formula & symmetry & method & result \\
\hline
Cd2ZnSe3 & Cm & r²SCAN & highest zone-centre vibration of the computed cell 219.3 cm⁻¹ \\
Ba$_2$CuAg$_3$O$_4$ & No. 12 & HSE06 & highest zone-centre vibration of the computed cell 594.2 cm⁻¹; energy of mixing from BaCu2O2 and BaAg2O2 in the I41/amd structure -2.707 meV/atom \\
BaSr$_2$SiO$_5$ & No. 69 & r²SCAN & highest zone-centre vibration of the computed cell 925.0 cm⁻¹ \\
Sr$_2$Ti$_2$SnO$_8$ & No. 12 & MACE-MPA-0 (machine-learned potential) & highest zone-centre vibration of the computed cell 625.2 cm⁻¹ \\
InBiS & No. 12 & rVV10 & highest zone-centre vibration of the computed cell 246.4 cm⁻¹ \\
CsRbSbF$_5$ & No. 38 & PBEsol & highest zone-centre vibration of the computed cell 521.2 cm⁻¹; energy of mixing from Rb2SbF5 and Cs2SbF5 in the Cmcm structure 3.684 meV/atom \\
ordered Mg$_{0.25}$Cd$_{0.75}$Te$_{0.75}$S$_{0.25}$ & No. 8 & HSE06 & highest zone-centre vibration of the computed cell 316.5 cm⁻¹; energy of mixing from MgCd3Te4 and MgCd3S4 in the I-42m structure 19.13 meV/atom \\
MgYCuAs$_2$ & No. 8 & PBEsol & highest zone-centre vibration of the computed cell 319.5 cm⁻¹ \\
Ga$_3$BN$_4$ & No. 8 & PBEsol & highest zone-centre vibration of the computed cell 822.1 cm⁻¹ \\
Bi3SbTe6 & Cm & rVV10 & highest zone-centre vibration of the computed cell 144.5 cm⁻¹; energy of mixing from Bi2Te3 and Sb2Te3 in the R3m structure 0.856 meV/atom \\
Li$_2$SnPbSe$_3$ & No. 8 & HSE06 & highest zone-centre vibration of the computed cell 371.3 cm⁻¹; energy of mixing from Li2Sn2Se3 and Li2Pb2Se3 in the C2/m structure -0.571 meV/atom \\
KNaIn2I3Br & Pm & HSE06 & highest zone-centre vibration of the computed cell 128.4 cm⁻¹; energy of mixing from KNaIn2I4 and KNaIn2Br4 in the P2/m structure 5.694 meV/atom \\
RhPt3B4 & C222 & PET-OMat-S (machine-learned potential) & highest zone-centre vibration of the computed cell 832.3 cm⁻¹ \\
ordered Ba$_{0.5}$Sr$_{0.5}$TiO$_3$ & No. 225 & rigid-ion Morse (force field) & highest zone-centre vibration of the computed cell 812.2 cm⁻¹ \\
CuGaSeTe & No. 24 & HSE06 & highest zone-centre vibration of the computed cell 226.5 cm⁻¹ \\
Cs2NiPdCoS4 & C2/m & HSE06 & highest zone-centre vibration of the computed cell 380.9 cm⁻¹; largest spin moment on one atom 1.103 μB; energy of mixing from Cs2Pd2CoS4 and Cs2Ni2CoS4 in the Fmmm structure -2.596 meV/atom \\
InAl$_2$PSb$_2$ & No. 44 & PBEsol & highest zone-centre vibration of the computed cell 419.3 cm⁻¹ \\
RbCl & No. 194 & PBEsol & highest zone-centre vibration of the computed cell 145.5 cm⁻¹ \\
LaYO$_2$Se & No. 107 & r2SCAN+D3(BJ) & highest zone-centre vibration of the computed cell 601.7 cm⁻¹ \\
ordered SrAl$_{3.5}$Ga$_{0.5}$S$_7$ & No. 1 & r²SCAN & highest zone-centre vibration of the computed cell 523.8 cm⁻¹; energy of mixing from SrGa4S7 and SrAl4S7 in the C2/c structure -0.101 meV/atom \\
BaSrZnSeO6 & F-43m & PBEsol+D3(BJ) & highest zone-centre vibration of the computed cell 682.1 cm⁻¹ \\
CsKMg2As2 & P4mm & HSE06 & highest zone-centre vibration of the computed cell 317.8 cm⁻¹ \\
Al$_2$SeSCl$_2$ & No. 6 & HSE06+D3 & highest zone-centre vibration of the computed cell 583.3 cm⁻¹; energy of mixing from AlSCl and AlSeCl in the P3m1 structure 2.573 meV/atom \\
spinel CaIn$_2$S$_4$ & - & r²SCAN & highest zone-centre vibration of the computed cell 349.9 cm⁻¹ \\